{"formula": "gaseous SbH2Cl", "case": "name: chlorodihydridoantimony", "xc": "G0W0@ωB97X-D3(BJ)//ωB97X-D3(BJ)", "remark": "not checked against measurements", "binding energy of occupied level 2 (counted from the highest, with levels of like energy grouped) [eV]": 11.4, "binding energy of occupied level 3 (counted from the highest, with levels of like energy grouped) [eV]": 12.1, "binding energy of occupied level 4 (counted from the highest, with levels of like energy grouped) [eV]": 13.2, "binding energy of occupied level 5 (counted from the highest, with levels of like energy grouped) [eV]": 13.2, "binding energy of occupied level 6 (counted from the highest, with levels of like energy grouped) [eV]": 18.8, "binding energy of occupied level 7 (counted from the highest, with levels of like energy grouped) [eV]": 24.9}
{"formula": "cyclo[CCCHCHCH]* → CCHCHCHC* on Pt(111)", "xc": "rev-vdW-DF2", "remark": "this method missed its lab check", "activation barrier from the adsorbed reactant [eV]": 0.46}
{"formula": "amorphous InGaZnO4 with a low mass density of 5.53 g cm⁻³", "case": "Ga atom (bonded to 4 O; to 5 O without the defect; 2.46 Å from the defect) at an O vacancy with one H 4.3 Å away (charge +1; as H on metal; the missing O was bonded to 3 Ga and 1 Zn; the metals nearest to the vacant site are Ga at 2.1 Å, Zn at 2.2 Å, Ga at 2.4 Å, Ga at 2.5 Å and Ga at 3.1 Å)", "xc": "r2SCAN meta-GGA", "remark": "not checked against measurements; a learned potential made the glass; the structure isn't a minimum in HSE06; without the cell's charged background, about 0.2 eV higher per unit of positive charge; with the core hole its sign may differ", "initial-state Ga 1s binding-energy shift (relative to its element's mean in the defect-free film) [eV]": 0.05, "initial-state Ga 1s binding-energy shift (relative to the same atom without the defect) [eV]": -0.04}
{"formula": "F/Rh(100) with 7.0 F atoms nm⁻² adsorbed on the originally clean surface", "case": "reaction HF(g) → F(surface) + 1/2 H2(g), 1.15 nm² cell", "xc": "RPBE//r2SCAN+rVV10", "remark": "r2SCAN+rVV10 missed its lab check", "mean reaction energy (from zero up to this coverage) [eV]": 0.27}
{"formula": "zinc-blende CdTe", "sg": "F-43m", "case": "As on Te's site next to interstitial H, charge 0, atom: As with 1 H at 1.54 Å and 3 Cd at 2.62 Å, part of the defect", "xc": "r2SCAN meta-GGA", "Bader charge of As (ground state) [e]": -0.25}
{"formula": "Ge(100)-(2×1):H (one H on each dimer atom) with 6.3 H per nm² replaced by F", "case": "removal of one surface atom as GeF4(g), 1.28 nm² cell", "xc": "HSE06//r2SCAN+rVV10", "remark": "not checked against measurements; an upper bound", "removal energy (at the easiest site found, with any ligands taken from the surface) [eV]": 3.36}
{"formula": "α-quartz SiO2(0001) with a bare, siloxane-reconstructed surface", "case": "etch step (*O)2SiF2 + HF(g) + HF(g) → (*O)SiF3 + *OH + HF(g) (HF breaking the Si-O back bond, with a second HF as the proton's relay; once the site has reacted with 2 HF), 1.44 nm² cell", "xc": "HSE06-D3(BJ)//r2SCAN+rVV10", "remark": "one edge is a state of the slab's back", "theoretical gap of the thin slab with its surface states (before the step) [eV]": 7.52, "highest occupied level of the slab (before the step, relative to vacuum) [eV]": -9.76, "lowest unoccupied level of the slab (before the step, relative to vacuum) [eV]": -2.25, "theoretical gap of the thin slab with its surface states (at the transition state) [eV]": 7.55, "theoretical gap of the thin slab with its surface states (after the step, with any gaseous product gone) [eV]": 7.45, "highest occupied level of the slab (after the step, with any gaseous product gone, relative to vacuum) [eV]": -9.58}
{"formula": "monoclinic zirconia", "case": "substitutional vanadium on the zirconium site, charge 0, spin 1/2, about C1 symmetry, nucleus: Zr with 7 O at 2.04 to 2.29 Å, 3.15 Å from the atom with the most spin", "xc": "PBEsol on HSE06 geometries", "net spin on the atom (in its Voronoi cell) [electrons]": 0.004}
{"formula": "bixbyite In2O3", "sg": "Ia-3", "case": "interstitial Si, charge +4, no free-carrier scattering, 1e20 defects/cm³, 300 K, relaxation-time approximation", "xc": "PBEsol (partly with r2SCAN force constants) + T-matrix and Boltzmann transport", "remark": "the same calculation in r2SCAN missed its lab check on dopants that give free carriers; the defect's scattering is probably a little low", "phonon frequency (below which 50% of the heat is carried) [THz]": 1.1, "phonon mean free path (below which 50% of the heat is carried) [nm]": 170}
{"formula": "a-Si:H with C_H = 10 at.% (simulation cell: H12Si108)", "case": "reaction Si-H + HCl → Si-Cl + H2 of one molecule with one Si-H bond, at one 1.5 Å bond picked for a low product, with the attacked Si bonded to 1 H and 3 Si, and the leaving H to 1 Si", "xc": "r2SCAN+rVV10", "remark": "barely checked against measurements; a learned potential made the glass; some cells of the glass have a lower form; probably about 0.2 eV too low, to judge by coupled cluster on molecules", "transition-state energy (relative to the free gas and the empty glass) [eV]": 1.03}
{"formula": "tetragonal (P4mm) PbTiO3(001) sandwiched between short-circuited Pt(001) electrodes", "case": "17 cation planes thick, ending in TiO2, fcc Pt strained to fit the film, abrupt single-domain model, with Al in place of all the outermost cations at its top interface, polarized toward the top interface, reached by spontaneous reversal from the opposite polarity, at the interface that the polarization points toward", "xc": "r2SCAN+rVV10", "remark": "not checked against measurements; the film reconstructed here", "areal density of contacts from the film's O to the electrode's Pt [per nm²]": 13.3, "shortest length of contacts from the film's O to the electrode's Pt [Å]": 2.24, "mean length of contacts from the film's O to the electrode's Pt [Å]": 2.24, "areal density of contacts from the film's Al to the electrode's Pt [per nm²]": 26.6, "shortest length of contacts from the film's Al to the electrode's Pt [Å]": 2.92, "mean length of contacts from the film's Al to the electrode's Pt [Å]": 2.92}
{"formula": "single substitutional H impurity in the surface plane of Ru(10-11)", "case": "H sits at the side of the vacancy, whose formation is included", "xc": "r2SCAN+rVV10 on rescaled rev-vdW-DF2 geometries", "remark": "the same calculation in rev-vdW-DF2 missed its lab check on pure metals", "substitution energy (H taken from gaseous ½ H2, Ru returned to solid Ru) [eV]": 0.42, "segregation energy (from the like site 4.4 Å deep, negative if this site is favored) [eV]": -2.17}
{"formula": "gas-phase dissociation Mg(OH)(dmap) → Mg(dmap) + OH", "case": "dmap: 1-dimethylamino-2-propoxo", "xc": "PBE0-D3(BJ)//ωB97X-D3(BJ)", "remark": "not checked against measurements", "bond dissociation energy at 0 K [eV]": 4.68}
{"formula": "the reaction SiH3Cl* → SiH3* + Cl* on Si-terminated NbSi2(10-12) precovered with 5.2 I per nm²", "case": "1.53 nm² cell", "xc": "optB88-vdW//rev-vdW-DF2", "remark": "the same calculation in rev-vdW-DF2 missed its lab check on clean surfaces' barriers; the saddle has no imaginary mode on a rigid slab; the surface itself rearranges; the layer rearranges into a higher form than its reference, and a lower one may exist; it binds differently on the clean surface", "energy of the transition state less that on the clean surface, both relative to the gas [eV]": 0.51}
{"formula": "t-HfO2 (110) slab in vacuum (P42/nmc, 2 cation layers)", "case": "indexed on a 3.6 × 3.6 × 5.2 Å cell, in-plane lattice relaxed, with areas as cut, bare", "xc": "r2SCAN+rVV10", "remark": "not checked against measurements; the film left that phase as it relaxed, and what it became depends on the search", "excess energy per surface area (mean of both faces, relative to the crystal) [J/m²]": 0.988, "energy relative to the bulk monoclinic (P21/c) phase [meV per cation]": 929.3, "magnitude of the difference between its faces' vacuum levels [eV]": 0.00}
{"formula": "Ti2N", "sg": "P42/mnm", "case": "Ar migration by the interstitial mechanism, in the fastest direction, along [001], under 1 bar of Ar, as if the solution stayed dilute and no compound formed", "xc": "r2SCAN + harmonic transition-state theory", "remark": "not checked against measurements; one saddle of the network is mostly a move of host atoms, with an assumed prefactor; in at least one functional the barrier is too small to resolve; rough, as the barrier is comparable to kT", "log10 of the permeability in atoms/(m s) (100 °C)": -94.9, "log10 of the permeability in atoms/(m s) (400 °C)": -46.0, "log10 of the permeability in atoms/(m s) (800 °C)": -23.3}
{"formula": "Ir atom dissolved interstitially in amorphous SiOCN with 11% H content", "case": "charge +3, Fermi level at mid-gap, mean over cells' lowest sites", "xc": "PBEsol on r2SCAN geometries", "remark": "not checked against measurements; the glass is a bond-switching model; charge or spin leaves the guest in some cells", "solution energy (against bulk Ir) [eV]": 9.09, "solution energy (against a free Ir atom) [eV]": 0.72}
{"formula": "Hf0.5Zr0.5O2:Ba (Pca2₁, 3.12% cation-site substitution, 1.56% of O sites vacant for charge balance)", "case": "(111) film at -3% biaxial strain, one quasi-random Zr16Hf15BaO63 cell, uniform polarization reversal with oxygen crossing the cation planes, through Pbcm", "xc": "r2SCAN+rVV10", "volume per cation site (at the transition state) [Å³]": 32.23, "theoretical band gap (at the transition state) [eV]": 4.12}
{"formula": "amorphous GaZnO_x (Ga/Zn = 2/1)", "case": "Ga atom (bonded to 4 O; 3.72 Å from the defect) at an O vacancy (charge +2; the missing O was bonded to 3 Ga and 1 Zn; nearest metals Ga at 2.4 Å, Ga at 2.4 Å, Ga at 2.5 Å, Zn at 2.7 Å and Zn at 3.0 Å)", "xc": "LAK on r2SCAN geometries", "remark": "such values missed their lab check; a learned potential made the glass; includes a lasting rearrangement of the glass", "quadrupole coupling C_Q of ⁷¹Ga [MHz]": -19.0}
{"formula": "amorphous InZnO_x (In/Zn = 1/3)", "case": "Zn atom (bonded to 4 O; 3.88 Å from the defect) at interstitial H (charge +1; as a hydroxyl; nearest metals Zn at 2.4 Å, Zn at 2.4 Å, Zn at 2.5 Å, Zn at 2.5 Å and In at 3.0 Å)", "xc": "r2SCAN meta-GGA", "remark": "not checked against measurements; a learned potential made the glass; includes a lasting rearrangement of the glass; without the cell's charged background, about 0.2 eV higher per unit of positive charge; with the core hole its sign may differ", "initial-state Zn 1s binding-energy shift (relative to its element's mean in the defect-free film) [eV]": 0.28, "initial-state Zn 1s binding-energy shift (relative to the same atom without the defect) [eV]": 0.07}
{"formula": "vitreous LaAlO3", "case": "reaction Al-O + NH3 → Al-NH2 + H-O of one molecule with one Al-O bond, at one 1.81 Å bond picked as typical, with the attacked Al bonded to 4 O, and the leaving O to 2 Al and 2 La at angles of 94°, 97° and 158° to the bond", "xc": "r2SCAN+rVV10", "remark": "a learned potential made the glass; other bonds change too; rough, as the saddle's unstable mode wasn't resolved; the attacked bond doesn't fully break", "zero-point correction to the transition-state energy (relative to the free gas and the empty glass) [eV]": 0.09}
{"formula": "amorphous In-Ga-Zn-O (In:Ga:Zn = 1:1:2)", "case": "O atom (bonded to 1 Ga and 3 Zn; 3.10 Å from the defect) at an O vacancy (charge +2; the missing O was bonded to 2 Ga and 1 Zn; nearest metals Zn at 2.6 Å, Ga at 2.9 Å, Ga at 3.0 Å, Zn at 3.1 Å and Zn at 3.2 Å)", "xc": "HSE06 on r2SCAN geometries", "remark": "such values missed their lab check; a learned potential made the glass; includes a lasting rearrangement of the glass; the sign means little, as η is near 1", "quadrupole coupling C_Q of ¹⁷O [MHz]": -3.35}
{"formula": "CF2 adsorption on Si(100)-2×1 with a single Br on each atom of every dimer", "case": "coverage 0.85 per nm², reacted: its C on 2 Si, inserted into a surface bond, and in the surface 1 Si-Si bond opened", "xc": "rev-vdW-DF2//r2SCAN+rVV10", "remark": "not checked against measurements; other products may be lower", "reactive adsorption energy from the gas (negative if exothermic) [eV]": -1.55}
{"formula": "Ru/o-ZrO2/Ru stack in short circuit ((111)-oriented Pca2_1 film, (0001)-oriented metal)", "case": "6 cation planes thick, hcp Ru strained to fit the film, abrupt single-domain model, polarization counted from cubic fluorite, with 1 O removed for each outermost cation at its top interface, polarized away from the top interface", "xc": "RPBE on r2SCAN+rVV10 geometries", "remark": "not checked against measurements; includes any change in the interface's reconstruction", "energy change from the stoichiometric interface (relative to O2 at 0 K, uncorrected) [eV per O removed]": 3.33}